Task: estimate the HISS result for P on O's site in wurtzite ZnO in P63mc (net spin 1 μB at charge 0 and 0 μB at charge -1) (remark: this method missed its lab check).
Answer: transition level above valence band (0/-1) 2.32 eV and transition level below conduction band (0/-1) 1.14 eV
Experimentally, ZnO (P63mc) has a defect level above the valence band of 130 meV (for P, acceptor, P on O site) and a defect level above the valence band of 127 meV (for P, acceptor, photoluminescence).

Task: estimate the r²SCAN result for an O atom (bonded to 3 Ga; 3.81 Å from the defect) at an O vacancy holding one H (charge -1; as H on metal; the missing O was bonded to 1 In and 2 Ga; nearest metals Ga at 1.4 Å, Ga at 1.6 Å, In at 2.4 Å, Ga at 2.9 Å and Ga at 3.4 Å) in amorphous In-Ga oxide (In:Ga = 1:5) (remark: not checked against measurements; a learned potential made the glass; metals trap two of the electrons, and in HSE06 such forms are almost never as stable as charge +1; without the cell's charged background, about 0.2 eV higher per unit of positive charge; with the core hole its sign may differ).
Answer: initial-state O 1s binding-energy shift (relative to its element's mean in the defect-free film) -0.75 eV and initial-state O 1s binding-energy shift (relative to the same atom without the defect) -0.08 eV

Q: What does r²SCAN give for GaSb (space group F-43m) doped with 2.7×10²⁰ cm⁻³ Mg occupying 1.56% of the Ga sublattice (periodically repeated neutral impurity, at the pure host's r2SCAN+rVV10 lattice constants, SOC not included) (remark: not checked against measurements)?
A: The shift of the valence band edge on doping (aligned at the host's cores) is 0.032 eV, the spectral weight kept by the valence band edge is 98 %, the share of the valence band edge on Mg is 0.2 %, the shift of the conduction band edge on doping (aligned at the host's cores) is 0.036 eV, the spectral weight kept by the conduction band edge is 96 % and the share of the conduction band edge on Mg is 0.0 %.

Task: estimate the HSE06 on r2SCAN geometries result for an O atom (bonded to 3 In and 1 Zn; 2.73 Å from the defect) at an O vacancy holding two H (charge 0; as two H on metals; the missing O was bonded to 3 In and 1 Zn; nearest metals In at 2.0 Å, Zn at 2.3 Å, In at 2.5 Å, In at 2.5 Å and Zn at 2.6 Å) in amorphous In-Ga-Zn oxide (In:Ga:Zn = 2:1:3) (remark: such values missed their lab check; a learned potential made the glass).
Answer: quadrupole coupling C_Q of ¹⁷O -3.13 MHz

Q: What does LAK on r2SCAN geometries give for an O atom (bonded to 1 In and 3 Zn; 2.73 Å from the defect) at interstitial H (charge +1; as a hydroxyl; nearest metals Zn at 2.4 Å, Zn at 2.4 Å, Zn at 2.6 Å, In at 2.6 Å and In at 2.9 Å) in indium zinc oxide (amorphous, 1 In per 3 Zn) (remark: such values missed their lab check; a learned potential made the glass)?
A: The quadrupole coupling C_Q of ¹⁷O is 1.11 MHz.

Task: estimate the TASK result for interstitial H near the SiO2/Si0.75Ge0.25(110) interface, with the Si0.75Ge0.25 strained to Si (0.2 Å from interface 1 inside Si0.75Ge0.25, charge-dependent bonding: 1 Si at +1, 1 Si at -1) (remark: one site in one model; its rebonding leaves an atom further out short of a bond; its depth differs with its charge; the same calculation in HSE06 missed its lab check).
Answer: effective correlation energy U (charge 0) -0.69 eV

Q: What does harmonic transition-state theory on r2SCAN+rVV10//rev-vdW-DF2 give for the reaction Ir(acac)(CO)2* → Ir(CH3C(O)CC(CH3)O)(CO)2* + H* on Ir(111) precovered with 5.6 NH per nm² (1.61 nm² cell, acac: acetylacetonate) (remark: the same calculation in rev-vdW-DF2 missed its lab check on clean surfaces' barriers; the layer has a lower arrangement that the search missed; the barrier may be far too high, as the path may not begin at the reactant's lowest pose; the layer rearranges into a higher form than its reference, and a lower one may exist; the search may have missed a lower arrangement of the layer; may be too fast, as any rise to the separated fragments isn't counted)?
A: The log10 of the forward rate constant in s⁻¹ (200 °C) is 1.4, the log10 of the forward rate constant in s⁻¹ (300 °C) is 3.3, the log10 of the forward rate constant in s⁻¹ (400 °C) is 4.7 and the log10 of the reaction probability per collision from the gas (300 °C, if the layer doesn't block it) is 0.0.

Q: What does r2SCAN+rVV10//rev-vdW-DF2 give for the elementary reaction Al(CH3CH(CH2)CH3)3(ad) → Al(CH3CH(CH2)CH3)2(ad) + CH3CH(CH2)CH3(ad) on RuAl(110) (Al/Ru-terminated) (remark: this method puts whole depositions too far uphill; the slab's lower magnetic state isn't used)?
A: The reaction energy (each species adsorbed separately) is -0.48 eV.

Task: estimate the DLPNO-CCSD(T)/CBS//B3LYP-D4 plus ωB97M-V/SMD solvation result for the reaction S(O)2(OH)(OOH) + GeH(SiH3)3 → H2SO4 + Ge(OH)(SiH3)3 in aqueous solution (1 molar in pure water, molecules treated as undissociated, explicit solvent omitted) (remark: checked against only a few measurements).
Answer: Gibbs energy of reaction at 25 °C -368.6 kJ/mol

Task: estimate the r2SCAN+rVV10 result for EtSH adsorbed on amorphous Ta2O5 with 4.7 OH per nm² (molecular adsorption, coverage 0.79 nm⁻²) (remark: one small patch, and a learned potential made the glass; the surface is metastable, as it has a lower form).
Answer: net Bader charge on the adsorbate 0.10 e and vacuum level shift on adsorption -0.28 eV

Q: What does ωB97M-V//ωB97X-D3(BJ) give for the reactant complex of the gas-phase abstraction Ir(acac)(CO)2 + O → Ir(CH3C(O)CHC(CH2)O)(CO)2 + OH (triplet; acac: acetylacetonate) (remark: not checked against measurements)?
A: The enthalpy at 298 K relative to the separated reactants is -94.4 kJ/mol.

Q: What does r²SCAN give for Ag in Fm-3m (in tension along [100], other stresses relaxed) (remark: past the first instability in r2SCAN)?
A: The true tensile stress (at 42.5% tensile strain) is 13.3 GPa.

Task: estimate the r²SCAN result for a substrate-free layer, 1.44 nm thick, parallel to the (110) plane of ruthenium monosilicide (RuSi) in Pm-3m, #221 (7 atomic layers thick, [001] transport direction, T = 300 K) (remark: not checked against measurements).
Answer: ballistic conductance per width (Fermi level shifted by -0.2 eV) 12.8 G₀/nm, ballistic conductance per width (Fermi level shifted by -0.1 eV) 13.0 G₀/nm, ballistic conductance per width (Fermi level shifted by +0.1 eV) 12.2 G₀/nm and ballistic conductance per width (Fermi level shifted by +0.2 eV) 11.7 G₀/nm

Task: estimate the DD-PBE0 result for a-In-Ga-Zn-O (In:Ga:Zn = 5:1:6) containing an Cl_i defect (at a site where it rests at charge -1 as a chloride ion, with Cl bonded to Zn at 2.45 Å, Zn at 2.53 Å, In at 2.63 Å, In at 2.75 Å, Fermi level at the conduction band minimum, against ½Cl2) (remark: a learned potential made the glass; not checked against measurements; one site in one model).
Answer: formation energy (charge -1) -0.41 eV

Q: What does r2SCAN-D4/SMD//B3LYP-D4 give for Si–N bond cleavage by F⁻ in the silicon nitride cluster model Si(NH2)2(OH)-NHSiH3 in aqueous solution (microsolvated by 2 extra waters, 1 mol/L etchant, associative route, not the most favorable path found) (remark: this method missed its lab check; ωB97M-V's Si-N barriers are far below those from measured etch rates)?
A: The Gibbs energy barrier at 25 °C (largest rise from the reactants or any minimum reached first) is 48.8 kJ/mol.

Task: estimate the HSE06-D3(BJ)//r2SCAN+rVV10 result for the reaction O-InMe2* + H2O2 → O-InMe(OMe)* + H2O (oxidant's insertion; following O-H* + InMe3 → O-InMe2* + CH4; the grafted In is bonded to one O and one OH of the surface) on hydroxylated bixbyite In2O3(111) surface with a bridging OH density of 3.4 nm⁻² (1.78 nm² simulation cell) (remark: not checked against measurements; other bonds change too).
Answer: reaction energy (from the separated reactants to the separated products) -2.84 eV, reaction energy (from the separated reactants to the adsorbed products, before desorption) -3.66 eV and desorption energy of the gaseous product 0.82 eV